CaZr₂IrO₈ (Cmmm) | r2SCAN shifted to the HSE06 gap | static index of refraction (electronic only): 2.59 | electronic part of the relative permittivity (εel): 6.73 | index of refraction at 589 nm: 3.78 | Δn(λ → ∞): 0.296 | double refraction for 589 nm light: 1.372 | optical absorption edge at 1 μm⁻¹ (direct transitions only): 1.87 eV
mullite-type Bi₂Ga₂Al₂O₉ | r2SCAN shifted to the HSE06 gap | static index of refraction (electronic only): 2.00 | electronic part of the relative permittivity (εel): 3.99 | index of refraction at 589 nm: 2.04 | Δn(λ → ∞): 0.045 | double refraction for 589 nm light: 0.045 | Vd: 29
KSr2InBr6 (R3) | r2SCAN+rVV10 shifted to the HSE06 gap | static index of refraction (electronic only): 1.78 | electronic part of the relative permittivity (εel): 3.18 | index of refraction at 589 nm: 1.83 | Δn(λ → ∞): 0.022 | double refraction for 589 nm light: 0.024 | Vd: 22
K₂MgZnP₂ (Ibam) | r2SCAN shifted to the HSE06 gap | static index of refraction (electronic only): 2.53 | electronic part of the relative permittivity (εel): 6.39 | index of refraction at 589 nm: 2.80 | Δn(λ → ∞): 0.117 | double refraction for 589 nm light: 0.184 | optical absorption edge at 1 μm⁻¹ (direct transitions only): 2.45 eV
KAcCu₂H₆ (C2/c) | r2SCAN shifted to the HSE06 gap | static index of refraction (electronic only): 2.12 | electronic part of the relative permittivity (εel): 4.48 | index of refraction at 589 nm: 2.27 | Δn(λ → ∞): 0.060 | double refraction for 589 nm light: 0.084 | optical absorption edge at 1 μm⁻¹ (direct transitions only): 2.79 eV
C18H20Ag2N4O6S2 (P-1) | r2SCAN+rVV10 shifted to the HSE06 gap | static index of refraction (electronic only): 1.78 | electronic part of the relative permittivity (εel): 3.17 | index of refraction at 589 nm: 1.82 | Δn(λ → ∞): 0.257 | double refraction for 589 nm light: 0.289 | Vd: 27
YB₃O₆ (yttrium metaborate) (Ibam) | r2SCAN shifted to the HSE06 gap | static index of refraction (electronic only): 1.70 | electronic part of the relative permittivity (εel): 2.91 | index of refraction at 589 nm: 1.72 | Δn(λ → ∞): 0.025 | double refraction for 589 nm light: 0.025 | Vd: 75
PtTeCl₂ (P1̄) | r2SCAN+rVV10 shifted to the HSE06 gap | static index of refraction (electronic only): 2.94 | electronic part of the relative permittivity (εel): 8.63 | index of refraction at 589 nm: 3.56 | Δn(λ → ∞): 0.443 | double refraction for 589 nm light: 0.808 | optical absorption edge at 1 μm⁻¹ (direct transitions only): 1.98 eV
FrBaSbS4 (P21/m) | r2SCAN+rVV10 shifted to the HSE06 gap | static index of refraction (electronic only): 2.09 | electronic part of the relative permittivity (εel): 4.36 | index of refraction at 589 nm: 2.18 | Δn(λ → ∞): 0.056 | double refraction for 589 nm light: 0.070 | Vd: 15
CsAuS₂ (P4/mbm) | r2SCAN+rVV10 shifted to the HSE06 gap | static index of refraction (electronic only): 2.43 | electronic part of the relative permittivity (εel): 5.92 | index of refraction at 589 nm: 2.71 | Δn(λ → ∞): 0.671 | double refraction for 589 nm light: 0.962 | optical absorption edge at 1 μm⁻¹ (direct transitions only): 2.56 eV
C₁₂H₁₄N₂O₁₀U (P1̄) | r2SCAN+rVV10 shifted to the HSE06 gap | static index of refraction (electronic only): 1.70 | electronic part of the relative permittivity (εel): 2.89 | index of refraction at 589 nm: 1.74 | Δn(λ → ∞): 0.176 | double refraction for 589 nm light: 0.180 | Vd: 26
perovskite praseodymium orthochromite | r2SCAN+U shifted to the HSE06 gap | static index of refraction (electronic only): 2.15 | electronic part of the relative permittivity (εel): 4.63 | index of refraction at 589 nm: 2.20 | Δn(λ → ∞): 0.026 | double refraction for 589 nm light: 0.027 | Vd: 36
Ag₂TeSeS₂ (Cc) | r2SCAN+rVV10 shifted to the HSE06 gap | static index of refraction (electronic only): 3.03 | electronic part of the relative permittivity (εel): 9.20 | index of refraction at 589 nm: 3.91 | Δn(λ → ∞): 0.218 | double refraction for 589 nm light: 0.504 | optical absorption edge at 1 μm⁻¹ (direct transitions only): 2.05 eV
FrCaAsO₄ (P2₁/m) | r2SCAN shifted to the HSE06 gap | static index of refraction (electronic only): 1.68 | electronic part of the relative permittivity (εel): 2.82 | index of refraction at 589 nm: 1.70 | Δn(λ → ∞): 0.032 | double refraction for 589 nm light: 0.032 | Vd: 53
CsZnBr₃ (C2/m) | r2SCAN+rVV10 shifted to the HSE06 gap | static index of refraction (electronic only): 1.77 | electronic part of the relative permittivity (εel): 3.15 | index of refraction at 589 nm: 1.81 | Δn(λ → ∞): 0.039 | double refraction for 589 nm light: 0.043 | Vd: 34
CuMnP2O7 (C2) | r2SCAN+U shifted to the HSE06 gap | static index of refraction (electronic only): 1.90 | electronic part of the relative permittivity (εel): 3.62 | index of refraction at 589 nm: 2.78 | Δn(λ → ∞): 0.486 | double refraction for 589 nm light: 2.277 | optical absorption edge at 1 μm⁻¹ (direct transitions only): 2.21 eV
PuF₄ (plutonium(IV) fluoride) (Fmmm) | r2SCAN+rVV10 shifted to the HSE06 gap | static index of refraction (electronic only): 1.74 | electronic part of the relative permittivity (εel): 3.04 | index of refraction at 589 nm: 1.77 | Δn(λ → ∞): 0.091 | double refraction for 589 nm light: 0.100 | Vd: 43; vs measured: PuF4 (ZrF4 type, C2/c): refractive index = 1.612 (single crystal, at 589 nm, middle principal value)
Rb₂U(PO₄)₂ (P3̄) | r2SCAN+U shifted to the HSE06 gap | static index of refraction (electronic only): 1.58 | electronic part of the relative permittivity (εel): 2.50 | index of refraction at 589 nm: 1.60 | Δn(λ → ∞): 0.004 | double refraction for 589 nm light: 0.004 | Vd: 54
Li₃HoBi₂S₆ (C2/m) | r2SCAN shifted to the HSE06 gap | static index of refraction (electronic only): 2.79 | electronic part of the relative permittivity (εel): 7.77 | index of refraction at 589 nm: 3.05 | Δn(λ → ∞): 0.146 | double refraction for 589 nm light: 0.199 | Vd: 8.6
Mg₃FeO₄ (P1̄) | r2SCAN+U shifted to the HSE06 gap | static index of refraction (electronic only): 1.82 | electronic part of the relative permittivity (εel): 3.31 | index of refraction at 589 nm: 1.85 | Δn(λ → ∞): 0.029 | double refraction for 589 nm light: 0.035 | Vd: 37
KNiScCl₆ (P312) | r2SCAN+U+rVV10 shifted to the HSE06 gap | static index of refraction (electronic only): 1.74 | electronic part of the relative permittivity (εel): 3.03 | index of refraction at 589 nm: 1.77 | Δn(λ → ∞): 0.030 | double refraction for 589 nm light: 0.035 | Vd: 32
RbK2AlP2 (Ibam) | r2SCAN+rVV10 shifted to the HSE06 gap | static index of refraction (electronic only): 2.38 | electronic part of the relative permittivity (εel): 5.68 | index of refraction at 589 nm: 2.84 | Δn(λ → ∞): 0.070 | double refraction for 589 nm light: 0.215 | optical absorption edge at 1 μm⁻¹ (direct transitions only): 1.90 eV
CaAl₂GeO₆ (C2/c) | r2SCAN shifted to the HSE06 gap | static index of refraction (electronic only): 1.67 | electronic part of the relative permittivity (εel): 2.80 | index of refraction at 589 nm: 1.69 | Δn(λ → ∞): 0.065 | double refraction for 589 nm light: 0.066 | Vd: 57
SrCaGe (Pnma) | r2SCAN shifted to the HSE06 gap | static index of refraction (electronic only): 3.54 | electronic part of the relative permittivity (εel): 12.5 | index of refraction at 589 nm: 4.33 | Δn(λ → ∞): 0.023 | double refraction for 589 nm light: 0.627 | optical absorption edge at 1 μm⁻¹ (direct transitions only): 0.91 eV